Simulation summary

The (11-20) surface of beta-Nb2N in P-31m (5.2 Å film) was studied in GGA-PBE, where its work function equals 3.62 eV.

A (010)-oriented surface of NiFe in Cmmm (16.1 Å film) was studied in GGA-PBE, where its work function equals 4.59 eV.